Simulation summary

The metal atom (of those within 4 Å) whose 1s level changes most at interstitial H (charge +1) in amorphous InGaZnO_x (In/Ga/Zn molar ratio 2/1/2) was studied in HSE06 on r2SCAN geometries (remark: such values missed their lab check; a learned potential made the glass; some sites aren't minima in HSE06; some sites include a lasting rearrangement of the glass), where its size of the quadrupole coupling C_Q of ⁶⁷Zn (mean over 14 sites where that is Zn) equals 22.4 MHz, its size of the quadrupole coupling C_Q of ⁶⁷Zn (lowest of 14 sites where that is Zn) equals 12.1 MHz, its size of the quadrupole coupling C_Q of ⁶⁷Zn (highest of 14 sites where that is Zn) equals 31.0 MHz and its scatter (1σ) of the size of the quadrupole coupling C_Q of ⁶⁷Zn (over 14 sites where that is Zn) equals 5.8 MHz.
Within r2SCAN meta-GGA, a metal with a share of the trapped electrons at an O vacancy holding one H (charge -1; with two electrons trapped on metals) in non-crystalline In-Zn oxide of metal composition In:Zn = 1:1 (remark: such values missed their lab check; a learned potential made the glass; most sites may ionize in a larger cell; most sites are probably less stable than at charge +1) is found to have a size of the quadrupole coupling C_Q of ⁶⁷Zn (mean over 7 sites where that is Zn) of 20.4 MHz, a size of the quadrupole coupling C_Q of ⁶⁷Zn (lowest of 7 sites where that is Zn) of 8.6 MHz, a size of the quadrupole coupling C_Q of ⁶⁷Zn (highest of 7 sites where that is Zn) of 42.0 MHz and a scatter (1σ) of the size of the quadrupole coupling C_Q of ⁶⁷Zn (over 7 sites where that is Zn) of 10.6 MHz.
The nearest metal to an H on metal at interstitial H (charge -1) in amorphous Ga-Zn oxide (Ga:Zn = 1:5) was studied in r2SCAN meta-GGA (remark: such values missed their lab check; a learned potential made the glass; some sites include a lasting rearrangement of the glass; most sites probably have a lower form), where its size of the quadrupole coupling C_Q of ⁶⁷Zn (mean over 26 sites where that is Zn) equals 19.9 MHz, its size of the quadrupole coupling C_Q of ⁶⁷Zn (lowest of 26 sites where that is Zn) equals 4.3 MHz, its size of the quadrupole coupling C_Q of ⁶⁷Zn (highest of 26 sites where that is Zn) equals 40.7 MHz, its scatter (1σ) of the size of the quadrupole coupling C_Q of ⁶⁷Zn (over 26 sites where that is Zn) equals 8.9 MHz, its size of the quadrupole coupling C_Q of ⁶⁷Zn (mean over the 23 sites where it's bonded to 3 O and 1 H) equals 20.6 MHz and its size of the quadrupole coupling C_Q of ⁶⁷Zn (mean over the 3 sites where it's bonded to 4 O and 1 H) equals 14.3 MHz.
Within r2SCAN meta-GGA, a metal with a share of the trapped electrons at an O vacancy holding one H (charge -1; with two electrons trapped on metals) in amorphous InGaZnO_x (In/Ga/Zn molar ratio 1/1/4) (remark: such values missed their lab check; a learned potential made the glass; most sites may ionize in a larger cell; some sites include a lasting rearrangement of the glass; most sites are probably less stable than at charge +1) is found to have a size of the quadrupole coupling C_Q of ⁶⁷Zn (mean over 14 sites where that is Zn) of 24.9 MHz, a size of the quadrupole coupling C_Q of ⁶⁷Zn (lowest of 14 sites where that is Zn) of 11.5 MHz, a size of the quadrupole coupling C_Q of ⁶⁷Zn (highest of 14 sites where that is Zn) of 43.6 MHz, a scatter (1σ) of the size of the quadrupole coupling C_Q of ⁶⁷Zn (over 14 sites where that is Zn) of 11.4 MHz and a size of the quadrupole coupling C_Q of ⁶⁷Zn (mean over the 9 sites where it's bonded to 3 O) of 20.2 MHz.